First-principles data

Calculations on dissolved Ti in ScAl (space group Pm-3m) (chemical-potential range limited by precipitation of the pure elements or by vacancies forming spontaneously, without other compounds as competing phases) with optB86b-vdW on r2SCAN geometries (remark: the same calculation in r2SCAN missed its lab check; this route is in doubt) yield an equilibrium activation energy of diffusion by Sc vacancies, from its most stable site (Sc-rich) of 3.69 eV, an equilibrium activation energy of diffusion by Al vacancies, from its most stable site (Sc-rich) of 3.22 eV, an equilibrium activation energy of diffusion by Sc vacancies, from its most stable site (Al-rich) of 1.75 eV and an equilibrium activation energy of diffusion by Al vacancies, from its most stable site (Al-rich) of 5.09 eV.